According to harmonic transition-state theory on RPBE//rev-vdW-DF2, (CH3)3CNH2* dissociation to CH3C(CH2)(CH3)NH2* + H* on O/Ru(0001) with 9.8 O atoms/nm² (1.02 nm² cell) (remark: any barrier to entering the layer is left out; may be too fast, as any rise to the separated fragments isn't counted) has a log10 of the reactive sticking coefficient at 300 °C, neglecting site blocking by the layer of -11.8.

At the harmonic transition-state theory on r2SCAN+rVV10//rev-vdW-DF2 level, the reaction Si3H8* → SiH3SiH2* + SiH3* on Si-terminated MnP-type RhSi(011) (axes b < a < c) precovered with 4.4 PF3 per nm² (1.58 nm² cell) (remark: the same calculation in rev-vdW-DF2 missed its lab check on clean surfaces' barriers; only an estimate, as no saddle converged) shows a log10 of the reactive sticking coefficient at 300 °C, neglecting site blocking by the layer of -7.7.

According to harmonic transition-state theory on rev-vdW-DF2, the reaction MoCp(CO)2(NO)* → MoCp(CO)2* + NO* on Mo(110) precovered with 4.6 NH per nm² (1.75 nm² cell) (remark: this method missed its lab check on clean surfaces' barriers; the saddle has no imaginary mode on a rigid slab; a lower path, on which other bonds change too, may exist; may be too fast, as any rise to the separated fragments isn't counted) has a log10 of the reactive sticking coefficient at 300 °C, neglecting site blocking by the layer of 0.0.

At the harmonic transition-state theory on r2SCAN+rVV10//rev-vdW-DF2 level, the reaction CH3CH2I* → C2H5* + I* on Ir(111) precovered with 1.9 (Cp) per nm² (1.61 nm² cell) (remark: the same calculation in rev-vdW-DF2 missed its lab check on clean surfaces' barriers; the layer has a lower arrangement that the search missed; any barrier to entering the layer is left out; further bonds break past the saddle) shows a log10 of the reactive sticking coefficient at 300 °C, neglecting site blocking by the layer of 0.0.

At the harmonic transition-state theory on optB88-vdW//rev-vdW-DF2 level, TaBr5* → TaBr4* + Br* on H-precovered, Al-terminated Al3Ta(110) (17.2 H/nm²) (1.4 nm² cell) (remark: the same calculation in rev-vdW-DF2 missed its lab check on clean surfaces' barriers; the saddle has no imaginary mode on a rigid slab; the surface itself rearranges; the layer rearranges into a higher form than its reference, and a lower one may exist; the search may have missed a lower arrangement of the layer; may include a further rebuilding of the surface; any barrier to entering the layer is left out; the saddle is mainly another motion than the bond's breaking; may be too fast, as any rise to the separated fragments isn't counted) shows a log10 of the reactive sticking coefficient at 300 °C, neglecting site blocking by the layer of 0.0.

According to harmonic transition-state theory on r2SCAN+rVV10//rev-vdW-DF2, AlCl3* → AlCl2* + Cl* on F-precovered, Al-terminated Al3Ti(110) (15.0 F/nm²) (1.4 nm² cell) (remark: the same calculation in rev-vdW-DF2 missed its lab check on clean surfaces' barriers; the saddle has no imaginary mode on a rigid slab; the surface itself rearranges; counts from the reactant's rearranged layer; may include a further rebuilding of the surface; any barrier to entering the layer is left out; may be too fast, as any rise to the separated fragments isn't counted) has a log10 of the reactive sticking coefficient at 300 °C, neglecting site blocking by the layer of -0.9.

According to harmonic transition-state theory on optB88-vdW//rev-vdW-DF2, the reaction Cu(P(CH3)3)(Cp)* → Cu(P(CH3)3)* + (Cp)* on Al-terminated θ-CuAl2(001) precovered with 6.0 C2H5 per nm² (1.83 nm² cell) (remark: the same calculation in rev-vdW-DF2 missed its lab check on clean surfaces' barriers; the saddle has no imaginary mode on a rigid slab; the surface itself rearranges; the layer rearranges into a higher form than its reference, and a lower one may exist; the search may have missed a lower arrangement of the layer; getting through the layer probably has a higher barrier; may be too fast, as any rise to the separated fragments isn't counted) has a log10 of the reactive sticking coefficient at 300 °C, neglecting site blocking by the layer of -19.8.

According to harmonic transition-state theory on RPBE//rev-vdW-DF2, the reaction CH3CH(CH3)OH* → CH3CH(CH2)OH* + H* on Rh(111) precovered with 1.9 (EtCp) per nm² (1.57 nm² cell) (remark: any barrier to entering the layer is left out; may be too fast, as any rise to the separated fragments isn't counted) has a log10 of the reactive sticking coefficient at 300 °C, neglecting site blocking by the layer of -12.6.

According to harmonic transition-state theory on optB88-vdW//rev-vdW-DF2, H loss from SiH3Cl* to give SiH2Cl* and H* on the Si-terminated (112) facet of tetragonal-phase WSi2 already carrying 16.9 F adatoms per nm² (1.24 nm² cell) (remark: the same calculation in rev-vdW-DF2 missed its lab check on clean surfaces' barriers; the layer has a lower arrangement that the search missed; the barrier may be too high, as the path starts above the reactants' lowest state; the surface itself rearranges; the layer rearranges into a higher form than its reference, and a lower one may exist; may include a further rebuilding of the surface) has a log10 of the reactive sticking coefficient at 300 °C, neglecting site blocking by the layer of -21.6.

At the harmonic transition-state theory on rev-vdW-DF2 level, cleavage of SiCl4* into SiCl3* + Cl* on a CoSi2(111) slab terminated by Si and pre-covered by 3.4 acac per nm² (1.49 nm² cell, acac: acetylacetonate) (remark: this method missed its lab check on clean surfaces' barriers; the layer has a lower arrangement that the search missed; the barrier may be too high, as the path starts above the reactants' lowest state; the surface itself rearranges; counts from the reactant's rearranged layer; the top may be too high, as its layer is in a higher form than the reactant's; the barrier may be too low, as DFT didn't follow the whole path; may be too fast, as any rise to the separated fragments isn't counted) shows a log10 of the reactive sticking coefficient at 300 °C, neglecting site blocking by the layer of -9.5.

According to harmonic transition-state theory on r2SCAN+rVV10//rev-vdW-DF2, Ni(PF3)4* dissociation to Ni(PF3)3* and PF3* on Al–Ni-terminated NiAl(110) with an adlayer of 12.2 Al atoms nm⁻² (1.64 nm² cell) (remark: the same calculation in rev-vdW-DF2 missed its lab check on clean surfaces' barriers; may be too fast, as any rise to the separated fragments isn't counted) has a log10 of the fraction of gas-phase collisions with the surface that lead to reaction at 300 °C of -10.4.

According to harmonic transition-state theory on r2SCAN+rVV10//rev-vdW-DF2, Al(Me-amd)(CH3)2* dissociation into Al(Me-amd)(CH3)* and CH3* on Al/Sc-terminated Al3Sc(111) (Me-amd: N,N'-dimethylacetamidinate) (remark: the same calculation in rev-vdW-DF2 missed its lab check on barriers) has a log10 of the fraction of gas-phase collisions with the surface that lead to reaction at 300 °C of -0.3.

At the harmonic transition-state theory on RPBE//rev-vdW-DF2 level, the reaction Ni(acac)2* → Ni(acac)* + acac* on Ni/Si-terminated NiSi(111) precovered with 5.2 Cl per nm² (1.54 nm² cell, acac: acetylacetonate) (remark: the layer rearranges into a higher form than its reference, and a lower one may exist; the search may have missed a lower arrangement of the layer; a lower path may have been missed; any barrier to entering the layer is left out; the saddle is mainly another motion than the bond's breaking; may be too fast, as any rise to the separated fragments isn't counted; DFT didn't follow the whole path) shows a log10 of the reactive sticking coefficient at 300 °C, neglecting site blocking by the layer of -25.9.

At the harmonic transition-state theory on RPBE//rev-vdW-DF2 level, SiH2I2* dissociation to SiH2I* + I* on the (111) face of Si-terminated NiSi2 carrying 1.7 PF3 per nm² (1.15 nm² cell) (remark: any barrier to entering the layer is left out; only an estimate, as no saddle converged) shows a log10 of the reactive sticking coefficient at 300 °C, neglecting site blocking by the layer of -9.6.

According to harmonic transition-state theory on r2SCAN+rVV10//rev-vdW-DF2, the reaction SiHCl3* → SiHCl2* + Cl* on Si-terminated IrSi(011) (axes b < a < c) precovered with 19.1 Ir per nm² (1.57 nm² cell) (remark: the same calculation in rev-vdW-DF2 missed its lab check on clean surfaces' barriers; the surface itself rearranges; the saddle is mainly another motion than the bond's breaking) has a log10 of the fraction of gas-phase collisions with the surface that lead to reaction at 300 °C of 0.0.

According to harmonic transition-state theory on optB88-vdW//rev-vdW-DF2, the reaction SiH2I2* → SiHI2* + H* on Si-terminated NbSi2(10-12) precovered with 16.3 F per nm² (1.53 nm² cell) (remark: the same calculation in rev-vdW-DF2 missed its lab check on clean surfaces' barriers; the layer has a lower arrangement that the search missed; the surface itself rearranges; the layer rearranges into a higher form than its reference, and a lower one may exist; may include a further rebuilding of the surface; only an estimate, as no saddle converged) has a log10 of the reactive sticking coefficient at 300 °C, neglecting site blocking by the layer of -18.2.

At the harmonic transition-state theory on rev-vdW-DF2 level, Mo(PF3)6* dissociation to Mo(PF3)5* and PF3* on the silicon-terminated hexagonal MoSi2(10-11) surface (remark: this method missed its lab check on barriers) shows a log10 of the fraction of gas-phase collisions with the surface that lead to reaction at 300 °C of -12.1.

At the harmonic transition-state theory on rev-vdW-DF2 level, the reaction RuCl2(CO)3* → RuCl2(CO)2* + CO* on Ru/Si-terminated CsCl-type RuSi(110) precovered with 6.2 CH3 per nm² (0.97 nm² cell) (remark: this method missed its lab check on clean surfaces' barriers; the surface itself rearranges; the layer rearranges into a higher form than its reference, and a lower one may exist; may be too fast, as any rise to the separated fragments isn't counted) shows a log10 of the reactive sticking coefficient at 300 °C, neglecting site blocking by the layer of -0.6.

At the harmonic transition-state theory on rev-vdW-DF2 level, the elementary reaction Ti(CH3)Cl3* → Ti(CH2)Cl3* + H* on the Si-terminated (111) surface of C54-phase TiSi2 at a preadsorbed Ti coverage of 17.6 nm⁻² (1.36 nm² cell) (remark: this method missed its lab check on clean surfaces' barriers; the program warned about an electronic state; may be too fast, as any rise to the separated fragments isn't counted) shows a log10 of the fraction of gas-phase collisions with the surface that lead to reaction at 300 °C of 0.0.

At the harmonic transition-state theory on RPBE//rev-vdW-DF2 level, SiH2I2* dissociation to SiH2I* + I* on the (110) face of Si-terminated Mo3Si carrying 3.7 N(CH3)2 per nm² (1.35 nm² cell) (remark: the layer rearranges into a higher form than its reference, and a lower one may exist; the search may have missed a lower arrangement of the layer; any barrier to entering the layer is left out) shows a log10 of the reactive sticking coefficient at 300 °C, neglecting site blocking by the layer of -10.2.

According to harmonic transition-state theory on RPBE//rev-vdW-DF2, the reaction SiH3N(CH3)2* → SiH2N(CH3)2* + H* on Si-terminated TaSi2(10-12) precovered with 15.7 F per nm² (1.53 nm² cell) (remark: the layer has a lower arrangement that the search missed; the barrier may be too high, as the path starts above the reactants' lowest state; the surface itself rearranges; counts from the reactant's rearranged layer; the top may be too high, as its layer is in a higher form than the reactant's; the search may have missed a lower arrangement of the layer; may include a further rebuilding of the surface; any barrier to entering the layer is left out; may be too fast, as any rise to the separated fragments isn't counted) has a log10 of the reactive sticking coefficient at 300 °C, neglecting site blocking by the layer of -17.7.

At the harmonic transition-state theory on optB88-vdW//rev-vdW-DF2 level, the reaction SiF3N(CH3)2* → N(CH3)2* + SiF3* on Co/Si-terminated CoSi(100) (remark: the same calculation in rev-vdW-DF2 missed its lab check on barriers; the saddle is mainly another motion than the bond's breaking) shows a log10 of the fraction of gas-phase collisions with the surface that lead to reaction at 300 °C of -2.5.

At the harmonic transition-state theory on r2SCAN+rVV10//rev-vdW-DF2 level, the reaction Ru(acac)2(CO)2* → Ru(acac)(CO)2* + acac* on Al-terminated RuAl(100) precovered with 4.3 C2H5 per nm² (1.61 nm² cell, acac: acetylacetonate) (remark: the same calculation in rev-vdW-DF2 missed its lab check on clean surfaces' barriers; any barrier to entering the layer is left out; only an estimate, as no saddle converged; may be too fast, as any rise to the separated fragments isn't counted) shows a log10 of the reactive sticking coefficient at 300 °C, neglecting site blocking by the layer of 0.0.